We ran RPBE//rev-vdW-DF2 on the reaction Ir(EtCp)(CO)* → Ir(CO)* + (EtCp)* on Ir(111) and found that its reaction barrier measured from the adsorbed reactant is 1.19 eV.

When SiH4(ads) → SiH3(ads) + H(ads) on Rh(111) at a Cl precoverage of 7.0 nm⁻² (in-plane cell area 1.01 nm²) is calculated with r²SCAN+rVV10//rev-vdW-DF2 (remark: the same calculation in rev-vdW-DF2 missed its lab check on clean surfaces' barriers; an adsorbed state may be short-lived; it may split as it lands; the slab's lower magnetic state isn't used), the reaction barrier measured from the adsorbed reactant is 0.04 eV.

When CH3C(O)CHC(CH2)O(ads) → CH2C(O)CHC(CH2)O(ads) + H(ads) on the Mo(111) surface is calculated with rev-vdW-DF2 (remark: this method missed its lab check), the reaction barrier measured from the adsorbed reactant is 0.24 eV.

We ran RPBE//rev-vdW-DF2 on the decomposition of surface-bound Al(CH3)3Br to surface-bound Al(CH3)2Br and CH3 on aluminum-terminated Al3Ti(110) (remark: only an estimate, as no saddle converged; further bonds break past the saddle) and found that its reaction barrier measured from the adsorbed reactant is 0.26 eV.

When splitting of chemisorbed SiHN(CH3)2 into adsorbed SiN(CH3)2 and a hydrogen adatom on Si-terminated MoSi2(112) with the tetragonal structure is calculated with RPBE//rev-vdW-DF2 (remark: the surface itself rearranges; a lower path, on which other bonds change too, may exist; the barrier may be too low, as DFT didn't follow the whole path), the reaction barrier measured from the adsorbed reactant is 0.66 eV.

We ran optB88-vdW//rev-vdW-DF2 on the surface reaction C2H5_ads → CH3CH_ads + H_ads on NiAl(110), Al/Ni termination (remark: the same calculation in rev-vdW-DF2 missed its lab check) and found that its reaction barrier measured from the adsorbed reactant is 0.88 eV.

We ran r²SCAN+rVV10//rev-vdW-DF2 on the surface reaction CHCCHCC_ads → CCCHCC_ads + H_ads on CoAl(110), Al/Co termination (remark: the same calculation in rev-vdW-DF2 missed its lab check; the slab's lower magnetic state isn't used) and found that its reaction barrier measured from the adsorbed reactant is 1.13 eV.

When dissociation of adsorbed cyclo[CH(SiCl3)CHCHCHCH] into adsorbed Cp and adsorbed SiCl3 on Ru/Si-terminated CsCl-type RuSi(110) is calculated with optB88-vdW//rev-vdW-DF2 (remark: the same calculation in rev-vdW-DF2 missed its lab check), the reaction barrier measured from the adsorbed reactant is 1.69 eV and the apparent activation barrier, referenced to the gas-phase reactant is 0.33 eV.

When Ru(CH2CHCHCH2)(CO)3(ads) → Ru(CH2CHCHCH)(CO)3(ads) + H(ads) on the Ru(0001) surface is calculated with optB88-vdW//rev-vdW-DF2 (remark: the same calculation in rev-vdW-DF2 missed its lab check), the reaction barrier measured from the adsorbed reactant is 0.34 eV and the apparent activation barrier, referenced to the gas-phase reactant is -3.66 eV.

We ran r²SCAN+rVV10//rev-vdW-DF2 on the reaction Al(C2H5)(acac)* → Al(C2H5)* + acac* on Al-terminated θ-CuAl2(001) (acac: acetylacetonate) (remark: the same calculation in rev-vdW-DF2 missed its lab check; DFT didn't follow the whole path) and found that its reaction barrier measured from the adsorbed reactant is 0.99 eV.

When the decomposition of surface-bound CH2C(C)CH2 to surface-bound CH2CC and CH2 on aluminum-terminated Al3Ta(110) is calculated with RPBE//rev-vdW-DF2, the reaction barrier measured from the adsorbed reactant is 1.47 eV.

We ran r²SCAN+rVV10//rev-vdW-DF2 on the surface reaction CH3CHCH2_ads → CH3CHCH_ads + H_ads on HfN(100), Hf/N termination (remark: the same calculation in rev-vdW-DF2 missed its lab check; the program warned about an electronic state) and found that its reaction barrier measured from the adsorbed reactant is 1.08 eV and its apparent activation barrier, referenced to the gas-phase reactant is -0.33 eV.

We ran optB88-vdW//rev-vdW-DF2 on the breakdown of surface-bound C2H5 to adsorbed CH3 and CH2 fragments on (010)-oriented ScSi (Sc/Si surface termination, unit cell edges c < a < b) (remark: the same calculation in rev-vdW-DF2 missed its lab check) and found that its reaction barrier measured from the adsorbed reactant is 2.05 eV.

We ran r²SCAN+rVV10//rev-vdW-DF2 on the reaction Si3H8* → SiH3SiH2* + SiH3* on Si-terminated C54-TiSi2(111) precovered with 8.8 Si per nm² (in-plane cell area 1.36 nm²) (remark: the same calculation in rev-vdW-DF2 missed its lab check on clean surfaces' barriers) and found that its reaction barrier measured from the adsorbed reactant is 0.87 eV, its E_TS − E(separately adsorbed products) is 1.93 eV and its apparent activation barrier, referenced to the gas-phase reactant is 0.40 eV.

We ran optB88-vdW//rev-vdW-DF2 on the fragmentation of surface-bound Mo(NH)(CO)4 into surface-bound Mo(CO)4 and NH on the (001) face of beta-Mo2N terminated by molybdenum and nitrogen (remark: the same calculation in rev-vdW-DF2 missed its lab check) and found that its reaction barrier measured from the adsorbed reactant is 0.60 eV.

We ran RPBE//rev-vdW-DF2 on the reaction Al(CH3)3* → Al(CH3)2* + CH3* on Al/Sc-terminated Al3Sc(111) precovered with 8.6 Cl per nm² (1.16 nm² cell) (remark: the reactant is unbound in this method, so this means little) and found that its reaction barrier measured from the adsorbed reactant is 1.69 eV.

When the surface reaction CH2_ads → CH_ads + H_ads on CoSi(100), Co/Si termination is calculated with optB88-vdW//rev-vdW-DF2 (remark: the same calculation in rev-vdW-DF2 missed its lab check), the reaction barrier measured from the adsorbed reactant is 0.69 eV.

When SiH2F2(a) → SiH2F(a) + F(a) on the Si-terminated (10-12) face of TaSi2 is calculated with optB88-vdW//rev-vdW-DF2 (remark: the same calculation in rev-vdW-DF2 missed its lab check), the reaction barrier measured from the adsorbed reactant is 0.63 eV and the apparent activation barrier, referenced to the gas-phase reactant is -0.04 eV.

When the reaction HfBr* → Hf* + Br* on Si-terminated HfSi(210) (axes b < c < a) is calculated with rev-vdW-DF2 (remark: this method missed its lab check), the reaction barrier measured from the adsorbed reactant is 0.98 eV.

We ran RPBE//rev-vdW-DF2 on the surface reaction cyclo[CH2CH2CH2CH2CHCH](ads) → cyclo[CH2CH2CH2CHCHCH](ads) + H(ads) on W(110) and found that its reaction barrier measured from the adsorbed reactant is 0.33 eV and its apparent activation barrier, referenced to the gas-phase reactant is -0.14 eV.

When the dissociation step *Ti(NH2)Cl4 → *TiCl4 + *NH2 on the (100) facet of TiN terminated by both N and Ti is calculated with RPBE//rev-vdW-DF2, the reaction barrier measured from the adsorbed reactant is 1.12 eV.

We ran rev-vdW-DF2 on the surface reaction CH3CH(CH3)NCHCHN_ads → CH3CH(CH3)NCHCH_ads + N_ads on NiSi(111), Ni/Si termination (remark: this method missed its lab check) and found that its reaction barrier measured from the adsorbed reactant is 1.08 eV.

We ran rev-vdW-DF2 on CCCHCO(ads) → CCHCC(ads) + O(ads) on the Cu(111) surface (remark: this method missed its lab check) and found that its reaction barrier measured from the adsorbed reactant is 1.92 eV.

We ran rev-vdW-DF2 on Pt(CH3)(CO)2(ads) → Pt(CH3)(CO)(ads) + CO(ads) on PtSi(011) with Si termination, axes b < a < c (remark: this method missed its lab check) and found that its reaction barrier measured from the adsorbed reactant is 0.27 eV.